Calculated properties

1. Mn2CoGe (space group F-43m, No. 216): MS-B86bl (remark: doubtful: the run may have ended in a false, metastable or unconverged electronic or spin state) density of states within about 0.4 eV of the Fermi level 0.851 states/eV per atom, spin polarisation near the Fermi level -46.20 %, largest spin moment on one atom 3.585 μB
2. ordered Ba0.5Sr0.5Al2 (space group F-43m, No. 216), neutral strontium-on-barium antisite, 24-atom cell: HSE density of states within about 0.4 eV of the Fermi level 0.434 states/eV per atom
3. Ba4Ge2O (space group P2_1/m, No. 11), aluminum atom occupying a germanium lattice site (site 1 of 2), 1 in 8: r2SCAN+SOC density of states within about 0.4 eV of the Fermi level 0.385 states/eV per atom
4. Y2IrRh (space group P4/mmm, No. 123): TASK density of states within about 0.4 eV of the Fermi level 0.364 states/eV per atom
5. SrCu2O3 (space group P2/m): MVS density of states within about 0.4 eV of the Fermi level 0.297 states/eV per atom
6. BaScP2O8 (space group P-3m1, No. 164), neutral phosphorus vacancy, 36-atom cell: HSE density of states within about 0.4 eV of the Fermi level 0.281 states/eV per atom
7. C15 TaCr2: HISS+SOC density of states within about 0.4 eV of the Fermi level 0.534 states/eV per atom
8. Ta6NbN7 (space group Pm, No. 6): r²SCAN density of states within about 0.4 eV of the Fermi level 0.045 states/eV per atom